DFT results

Y4MgRh6Ge6 (Im-3m) | DFT (PBEsol) | PBEsol orientation-averaged coefficient of linear thermal expansion α at room temperature in the full quasiharmonic approximation 10.8 ×10⁻⁶ K⁻¹ | fraction of the positive thermal expansion canceled by negative-Grüneisen modes at room temperature (PBEsol) 0.0 %
KBi (Pmma) | r²SCAN, for the best-conducting or the mean polarisation (remark: above a zero of ε1 at 0.86 eV that is too damped to count) | lowest plasmon energy for the electric field along the most conductive direction or averaged over directions 3.64 eV
PdCdSb (F-43m) | anisotropic Eliashberg theory in PBEsol | Tc (aniso. Eliashberg) 0.0 K
NSF3 (P63mc) | BSE on r²SCAN | F K-edge linear dichroism 0.868 Mb | redshift of the first fluorine K-edge peak from the conduction band onset by the Bethe-Salpeter equation 5.7 eV
NaSrHg2Sn2 (P-6m2) | DFT (PBEsol) | ρph(300 K) along the most conductive axis 37.65 micro-ohm cm | resistivity anisotropy ρ_max/ρ_min 1.60 | phonon-limited electrical resistivity at 77 K from the Ziman formula 11.77 micro-ohm cm | temperature coefficient of resistivity (TCR) due to electron-phonon scattering at room temperature 0.34 % per K | Drude transport lifetime τtr at room temperature 5.5 fs | plasma frequency (PBEsol) 4.22 eV
K2TiOF4 (P4mm) | r²SCAN+rVV10, an upper bound | E_nonpolar − E_polar 1.7 meV atom⁻¹ | polarisation switching energy barrier Eb 1.7 meV atom⁻¹
TcRhGa2 (Fm-3m) | DFT (PBEsol) | bulk resistivity at room temperature 22 micro-ohm cm
Li3TmZn5 (P-3m1) | r²SCAN, quasi-harmonic to first order | average linear CTE at room temperature (r2SCAN) 22.4 ×10⁻⁶ K⁻¹ | thermodynamic Gruneisen parameter γth at room temperature from the r2SCAN meta-GGA 1.55 | constant-volume thermal pressure coefficient at room temperature from the r2SCAN functional 3.74 MPa/K
RbBaP (Pnma) | r²SCAN+rVV10, with polar phonons by Feynman's polaron | Fröhlich polaron mass for electrons 0.338 m_0
Lu3NiGa3Ge2 (P-62m) | DFT (r2SCAN) | V/N 18 Å3/atom
Ti3Mo2Zn (P-3m1) | PBEsol, harmonic | lowest Γ-point optical phonon frequency (PBEsol, negative if imaginary) 150 cm⁻¹ | PBEsol maximum zone-center phonon frequency without the nonanalytic term 298 cm⁻¹ | minimum phonon wavenumber over wave vectors that double the unit cell (DFT-PBEsol, negative when imaginary) 76 cm⁻¹ | most negative imaginary-mode wavenumber calculated with the PBEsol functional (0 if none) 0 cm⁻¹ | highest phonon frequency calculated with PBEsol 298 cm⁻¹ | average phonon frequency (PBEsol) 185 cm⁻¹
Tl2ThSnTe4 (C2/m) | DD-r²SCANH with spin-orbit coupling | excess of the smallest direct bandgap over the fundamental bandgap at the DD-r2SCANH level 0.06 eV
GaSeI (Pmn21) | DD-r²SCANH with spin-orbit coupling | theoretical Eg 2.4 eV
antiperovskite Mn3ZnN (Pm-3m) | DFT (r2SCAN) | site magnetic moment (max.) 3.02 μB | μ_0M_s 0.00 T | absolute DOS spin polarization at EF 0.0 % | energy of the lowest non-ferromagnetic order relative to the ferromagnetic state -23 meV per magnetic atom [observed: ordered moment = 1 μB (cubic, for Mn, 4.2 K, Mn II site)]
MgPt2Ga2Ge (P-4m2) | DFT (r2SCAN) | V/N 18 Å3/atom
K2PdSe2 (Immm) | hybrid DFT (HSE06) | theoretical Eg (direct) 2.34 eV